[B2GP-PLYP-D3(BJ)//ωB97X-D3(BJ)] MoH + F⁺ + 2e⁻ channel in the electron ionization of gas-phase MoHF (remark: not checked against measurements): 0 K thermochemical limit for the reaction = 22.41 eV
[HSE06 on r²SCAN+rVV10 geometries] free-standing (001) slab of polar orthorhombic (Pca21) ZrO₂ with 6 cation layers, polar axis c, with 1 × (Cl⁻ added on the positive face and H⁺ added on the negative face) per 27 Å² cell (remark: not checked against measurements; sensitive to the arrangement of H; the k-mesh can miss a band edge): electron affinity (EA) based on the bulk conduction band edge, on the face with positive polarisation charge = 2.38 eV, electron affinity from the bulk CBM at the negative polar surface = 2.05 eV
[ωB97M-V//r²SCAN+rVV10] α-AlF₃(011̄2) at the pentacoordinated surface site, reaction Al* + 3 F* + Sn(acac)2(g) → Al vacancy + AlF2(acac)(g) + SnF(acac)(g) at a top Al atom (originally bonded to 5 F), 1.92 nm² cell (remark: r2SCAN+rVV10 missed its lab check on which materials etch): overall ΔE per removed atom = 4.10 eV
[ωB97M-V/SMD//B3LYP-D4] wet-chemical oxidation of the Ge-H bond in Ge(GeH₃)F₂-H (cluster model for Ge) with an aqueous H₂O₂ solution, 3 further explicit waters, etchant at 1 mol/L, multistep oxidation (remark: this method missed its lab check): ΔE_elec of the reactant complex vs. separated reactants = -31.1 kJ/mol, electronic energy of TS1 (Ge–O bond formation and 2 H transfers) relative to the separated reactants = 6.4 kJ/mol, electronic energy change on forming the intermediate adduct from the isolated reactants = -9.6 kJ/mol, E_elec(PC) rel. to isolated reactants = -425.9 kJ/mol
[HSE] Si, Ga on a lattice site neighboring Ga on a lattice site (GaSi–GaSi), in its lowest form at each charge (remark: the pair may not be bound): relaxation volume ΔV_rel of the -2 charge state, Fermi energy at the valence band edge = 6.6 Å3, V_rel (q = -2, E_F = CBM) = 12.3 Å3, dE_f/dε_∥ ((001) biaxial strain, tension positive, charge state -2, E_F = E_VBM) = -51 meV/%, dE_f/dε for uniaxial stress ∥ [110] (ε > 0 in tension, q = -2, E_F = E_VBM, min. over orientations) = -25 meV/%, upper limit over orientations of the formation energy vs. tensile strain slope, uniaxial stress along [110], charge -2, Fermi energy at the valence band edge = -23 meV/%
[transition-state theory on r²SCAN+rVV10] amorphous SiO₂ with 4.1 OH/nm², functionalized by O-H* + MoO₂Br₂ → O-MoO₂Br* + HBr, H2 adsorbed, 1.45 nm² cell, gas at 10 Pa (remark: not checked against measurements; one patch of a glass that a learned potential made; the slab has a lower form): lg θ_eq for molecular adsorption at 250 °C, with no reactions considered = -7.5
[PBEsol ΔSCF on r²SCAN+rVV10 geometries] β-Si₃N₄(0001) slab terminated by 6.0 NH₂ and 6.0 NH per square nanometer of surface, Al atom (bonded to 3 N, and to N of the surface) of intact adsorbed Al(NMe2)3, coverage 0.67 per nm² (remark: its lab check passed, but had no case like this; its calibration, in a metal, may not carry over): BE(Al 2p3/2) relative to E_vac of the surface prior to adsorption (single-line experimental calibration) = 76.49 eV
[rev-vdW-DF2] CH₃C/Rh(211) adsorption system: adsorbate net charge from Bader charge analysis = -0.21 e, ΔWF on adsorption, 1.07 nm² per adsorbate = -0.37 eV, wavenumber of the stiffest harmonic adsorbate mode = 2983 cm-1
[r²SCAN] Zr5ZnSb3 (space group P63/mcm), r2SCAN structure: product of bulk resistivity and electron mean free path for current along a, with constant mean free path = 30.4 ×10⁻¹⁶ Ω m², (ρ₀λ)_c, constant mean free path = 25.0 ×10⁻¹⁶ Ω m², ρλ (constant λ, from direction-averaged σ) = 28.4 ×10⁻¹⁶ Ω m²
[HSE06-D3(BJ)//r²SCAN+rVV10] clean Ge(100) surface in the p(2×2) buckled-dimer reconstruction, etch step (*Ge)2(*GeF)GeF → the surface without it + GeF2(g) (GeF2 leaving, with its neighbour's F; once the site has reacted with 1 F2), 1.28 nm² cell (remark: not checked against measurements; for the first to leave a perfect terrace; it's only for a move to another site): ΔE_r for forming the adsorbed products, before they desorb = 2.35 eV
[GGA-PBEsol] (Mg, Si)-codoped w-AlN with Mg on 16.7% and Si on 16.7% of cation sites, (0001) film at +2% biaxial strain, one quasi-random Al32Mg8Si8N48 cell, single domain (remark: not checked against measurements): elastic tensor component C11 = 314 GPa, elastic tensor component C12 = 103 GPa, elastic tensor component C13 = 102 GPa, elastic tensor component C33 = 267 GPa, elastic tensor component C44 = 110 GPa
[DD-PBE0 on HSE06 geometries] 4H-SiC (space group P63mc), Ni on Si's site, 4H polytype, charge +1, spin 1/2, on the hexagonal site of Si, about Cs symmetry, nucleus: Si with 4 C at 1.87 to 1.89 Å, 3.13 Å from the atom with the most spin, mean of 2 alike (remark: the isotropic part lacks core polarization): ²⁹Si Fermi contact term = -12.5 MHz, ²⁹Si anisotropic HFCC A_aniso (A∥ = A_iso + 2A_aniso) = -2.14 MHz
[BEEF-vdW on rescaled rev-vdW-DF2 geometries] single indium solute atom on a substitutional site 4.7 Å below the (111) surface of aluminum (remark: the same calculation in rev-vdW-DF2 missed its lab check on pure metals): reaction energy of In-for-Al substitution by InH₃ gas, with 3/2 H₂(g) and solid Al as by-products = -1.10 eV
[harmonic transition-state theory on rev-vdW-DF2] reaction Ru(EtCp)* + O* → Ru* + cyclo[C(CH2CH3)(O)CHCHCHCH]* on Ru(0001) (remark: this method missed its lab check on barriers; only an estimate, as no saddle converged): common logarithm of the rate constant of the forward reaction in s⁻¹ per site, at 200 °C and unit coverages = -11.2, common logarithm of the rate constant of the forward reaction in s⁻¹ per site, at 300 °C and unit coverages = -7.2, common logarithm of the rate constant of the forward reaction in s⁻¹ per site, at 400 °C and unit coverages = -4.3, log10 of the reverse rate constant in s⁻¹ at 300 °C, per site at unit coverages = 6.8
[HSE06//r²SCAN+rVV10] hydroxyl-terminated anatase-phase TiO₂(001) carrying 4.7 singly coordinated OH groups per nm², after 1.6 OH groups per nm² were each replaced by one Cl, 1.28 nm² cell: shift of the vacuum level from the unmodified surface, relative to the potential deep in the slab = 0.47 eV
[LAK on r²SCAN geometries] non-crystalline InGaZnO₄, Zn atom (bonded to 3 O; to 4 O without the defect; 2.10 Å from the defect) at an O vacancy (charge 0; the missing O was bonded to 2 Ga and 1 Zn; nearest metals In at 2.1 Å, Zn at 2.1 Å, Ga at 2.2 Å, Ga at 2.9 Å and In at 3.2 Å) (remark: such values missed their lab check; a learned potential made the glass): ⁶⁷Zn NQCC (C_Q) = 12.6 MHz
[r²SCAN] one excess Y atom in hydrogenated a-SiN at 20 at.% H, charge +1, Fermi level at mid-gap, mean over cells' lowest sites (remark: not checked against measurements; the glass is a bond-switching model): solution energy relative to bulk Y = -2.21 eV, incorporation energy relative to an isolated Y atom = -6.32 eV
[rev-vdW-DF2] Co(iPr-amd)2 adsorbed on Al/Co-terminated CoAl(110), iPr-amd: N,N'-diisopropylacetamidinate (remark: this method missed its lab check on binding energies; the program warned about an electronic state): harmonic Gibbs free energy of adsorption at 10 Pa and 200 °C = -1.10 eV, harmonic Gibbs free energy of adsorption at 10 Pa and 300 °C = -0.74 eV, harmonic Gibbs free energy of adsorption at 10 Pa and 400 °C = -0.39 eV
[one-shot HSE06 on r²SCAN+rVV10 orbitals and geometries] freestanding SnO₂ thin film with (110) surfaces and 5 cation layers derived from the orthorhombic α-PbO₂-type structure (Pbcn), indexed on a 4.7 × 5.7 × 5.2 Å cell, bare (remark: not checked against measurements): surface energy per unit area (mean of both faces) = 1.4 J/m^2, total energy referenced to the bulk rutile structure (space group P42/mnm) = 399.8 meV per cation, energy of the parent bulk crystal relative to bulk rutile (P42/mnm) = 59.5 meV per cation
[B2GP-PLYP-D3(BJ)//ωB97X-D3(BJ)] gas-phase dissociative ionization e⁻ + Ir(C5Me5)(CO) → Ir(CO)⁺ + C5Me5 + 2 e⁻ (remark: not checked against measurements; a ground state's spin is unsure): 0 K thermochemical limit for the reaction = 12.28 eV
[a collision-limit estimate on CCSD(T)//PBE0-D3(BJ)] gas-phase reaction SiH3I → SiH3 + I (remark: not checked against measurements): log10 of the upper limit to the high-pressure-limit rate constant (s⁻¹) at 200 °C = -16.9, log10 of the upper limit to the high-pressure-limit rate constant (s⁻¹) at 300 °C = -11.1, log10 of the upper limit to the high-pressure-limit rate constant (s⁻¹) at 400 °C = -7.1
[LAK on r²SCAN geometries] In-Ga-Zn oxide (amorphous, 1:3:2 metal atomic ratio), O atom (bonded to 1 Ga and 3 Zn at 1.87 to 2.08 Å), defect-free, quenched sample 3 (remark: such values missed their lab check; a learned potential made the glass): nuclear quadrupole coupling constant C_Q of ¹⁷O = 2.60 MHz
[harmonic transition-state theory on rev-vdW-DF2] scission of surface-bound Ir(C₂H₅)(CO)₃ into surface-bound Ir(CO)₃ and C₂H₅ on the Al/Ir termination of IrAl(110) (remark: this method missed its lab check on barriers): log10 of the forward rate constant in s⁻¹ at 200 °C = 1.1, log10 of the forward rate constant in s⁻¹ at 300 °C = 3.1, log10 of the forward rate constant in s⁻¹ at 400 °C = 4.5, log10 of the reverse rate constant in s⁻¹ at 300 °C, per site at unit coverages = 1.1
[HSE06 ΔSCF on r²SCAN geometries] In-Ga-Zn oxide (amorphous, 2:1:2 metal atomic ratio), O atom (neighbours Zn at 1.96 Å (which has 4 O), Zn at 2.06 Å (5 O), In at 2.11 Å (4 O), In at 2.17 Å (6 O)), defect-free, quenched sample 1 (remark: not checked against measurements; a learned potential made the glass): O 1s binding energy relative to the average for oxygen in the defect-free film = 0.33 eV